Calculated properties

hexagonal KTe (P6₃/mmc) by HSE06 hybrid DFT → calculated min. direct gap 1.46 eV
tetragonal ordered Hg₀.₂₅Zn₀.₇₅Te (I4̄2m), temperature: 300, bands: hse06, carriers: electrons, doping: 19 by strained cells' levels (r2SCAN, without spin-orbit coupling) → electron DP constant 6.7 eV
TbCd3 (P63/mmc) by PBEsol, Reuss's bound at 300 K → PBEsol-calculated K_Reuss at 300 K 62.7 GPa
Ni2Zn3Ge (Fd-3m) by r2SCAN meta-GGA → formation energy per atom -0.21 eV atom⁻¹
rhombohedral Ba₃Sn₂Te₂ (R3̄m) by HSE06 with spin-orbit coupling → HSE06+SOC band gap 0.09 eV, E_inv (HSE06, negative for inverted bands) -0.28 eV, topologically nontrivial band gap calculated with HSE06 0.00 eV
BiIBr2 (C2/m) by r2SCAN+D4 → formation energy per atom -0.68 eV atom⁻¹
tetragonal Zr₃Al₂ (P4₂/mnm) by r2SCAN meta-GGA → mean atomic volume 20.5 Å³ per atom
tetragonal Nb₃H (I4̄m2) by r2SCAN meta-GGA → mean atomic volume 14.3 Å³ per atom
Zr3Nb2Si3C (P63/mcm) by r2SCAN meta-GGA → formation energy per atom -0.94 eV atom⁻¹
LiScIrGe (F-43m) by PBEsol with the coupling to phonons → Sommerfeld constant γ 10.17 mJ/(mol K²)
monoclinic TlGeI₂Cl (Cm) by r2SCAN+rVV10 → mean atomic volume 36.7 Å³ per atom
tetragonal Mg₂In (I4₁/amd), wavelength: 300, thickness: 10 by DFT (PBEsol) → minimum plasma frequency over polarization directions 5.81 eV, reflectance at 300 nm 88 %, localized surface plasmon resonance quality factor −ε1/ε2 at 300 nm 4.94, lightness index L* 95, colour coordinate a* 0.00, yellowness (b*) -1